Within DFT-r2SCAN, La3AuGa3 [C2/m] is found to have a states at Fermi level with spin-orbit coupling of 0.57 per eV per atom.

Mg₂PdSn [Pmmn, orthorhombic] was studied in DFT-r2SCAN, where its states at Fermi level with spin-orbit coupling equals 0.22 per eV per atom.

Tl3WO7 [Cmcm] was studied in DFT-r2SCAN, where its states at Fermi level with spin-orbit coupling equals 0.09 per eV per atom.

Au₂Sb [C2/m, monoclinic] was studied in DFT-r2SCAN, where its states at Fermi level with spin-orbit coupling equals 0.37 per eV per atom.

W₃MoTe₂Se₄S₂ [P3m1, trigonal] was studied in r2SCAN+rVV10, where its states at Fermi level with spin-orbit coupling equals 0.08 per eV per atom.

PtAg₂Au₅ [Pbam, orthorhombic] was studied in DFT-r2SCAN, where its states at Fermi level with spin-orbit coupling equals 0.30 per eV per atom.

Within DFT-r2SCAN, TiPtCu₂Zn [P2₁/m, monoclinic] is found to have a states at Fermi level with spin-orbit coupling of 0.39 per eV per atom and a cohesive energy with spin-orbit coupling of 4.19 eV/atom.

Within DFT-r2SCAN, Rh₂PtCu [I-4m2, tetragonal] is found to have a states at Fermi level with spin-orbit coupling of 0.74 per eV per atom and a cohesive energy with spin-orbit coupling of 4.94 eV/atom.